| Formula | System | Method | Result |
|---|---|---|---|
| fourth transition state in the aqueous cleavage of the Si-O bond of SiF3-OTi(OH)3 (a cluster model of a silicate of Ti) by HF | 3 further explicit waters, etchant at 1 mol/L, associative path; at this point: H transfer | B3LYP-D4/C-PCM | internuclear distance of the scissile Si–O bond to the leaving group 1.855 Å; magnitude of the unstable-mode frequency 528 1/cm |
| first intermediate of F⁻ attack on the Si-O bond of the SiO2 cluster model Si(OSiH3)F2-OSiH3 in aqueous solution | 2 further explicit waters, etchant at 1 mol/L, associative path; at this point: adduct | B3LYP-D4/C-PCM | internuclear distance of the scissile Si–O bond to the leaving group 1.655 Å |
| first transition structure for hydrolytic Si–O bond scission aided by NH3 in Si(OSiH3)(OH)F-OSiH3 (a molecular model of SiO2) in aqueous medium | 3 further explicit waters, etchant at 1 mol/L, associative path; at this point: Si-O forms and H transfer | B3LYP-D4/C-PCM | internuclear distance of the scissile Si–O bond to the leaving group 1.628 Å; magnitude of the unstable-mode frequency 147 1/cm; length of the forming Si–O bond 2.313 Å; entering group–reaction centre–leaving group angle 80 ° |
| the intermediate in the aqueous cleavage of the Si-O bond of Si(OH)3-OH by OH⁻ | 2 further explicit waters, etchant at 1 mol/L, associative path; at this point: adduct | B3LYP-D4/C-PCM | internuclear distance of the scissile Si–O bond to the leaving group 1.769 Å |
| first transition state of Si-O bond breaking in the aqueous etching of SiO2 by H3PO4 (modeled with the Si(OH)F2-OSiH3 cluster) | 6 further explicit waters, etchant at 1 mol/L, associative path; at this point: Si-O forms | B3LYP-D4/C-PCM | internuclear distance of the scissile Si–O bond to the leaving group 1.616 Å; magnitude of the unstable-mode frequency 143 1/cm; length of the forming Si–O bond 2.223 Å; entering group–reaction centre–leaving group angle 84 ° |
| intermediate in the aqueous cleavage of the Si-O bond of Si(OH)3-OSO2OH (a cluster model of SiO2 in sulfuric acid) by OH⁻ with N(CH3)4⁺ | 3 further explicit waters, etchant at 1 mol/L, its parts already together, associative path; at this point: adduct | B3LYP-D4/C-PCM | internuclear distance of the scissile Si–O bond to the leaving group 1.812 Å |
| third transition state in the aqueous cleavage of the Si-O bond of Si(NH2)2(OH)-OSiH3 (a cluster model of silicon oxynitride) by H2F3⁻ | 3 further explicit waters, etchant at 1 mol/L, associative path; at this point: Si-F forms | B3LYP-D4/C-PCM | internuclear distance of the scissile Si–O bond to the leaving group 1.668 Å; magnitude of the unstable-mode frequency 90 1/cm; length of the forming Si–F bond 2.637 Å; entering group–reaction centre–leaving group angle 73 ° |
| reactant complex of the gas-phase ligand exchange Ni(acac)2 + Si2H6 → NiH(acac) + CH3C(O)CHC(CH3)OSiH2SiH3 | triplet; acac: acetylacetonate | ωB97X-D3(BJ) | Si–O distance (bond formed in the reaction) 3.02 Å; silicon-oxygen bond order from Mayer analysis for the bond that the reaction forms 0.00 |